Simulation summary

Formula & Space group & System & Method & Remark & Result \\
\hline
Sc$_6$Se$_5$Zn & C2/m, No. 12 & - & vdW-DF2 & - & density of states within about 0.4 eV of the Fermi level 0.479 states/eV per atom \\
CaClO & C2/m, No. 12 & 2D sheet, N = 3 layers & r²SCAN+D3(BJ)-ATM & - & cleavage energy 0.19 J/m2 \\
Cl$_6$Cs$_2$PbPd & Fm-3m, No. 225 & neutral O interstitial, supercell of 40 atoms & r²SCAN & - & largest shift of a host atom 0.565 Å \\
Al$_2$NP & P-4m2, No. 115 & neutral P self-interstitial, 32-atom supercell, referenced to the pure elements & HSE06 & doubtful: it includes the strain energy of another functional's geometry & formation energy 1.97 eV \\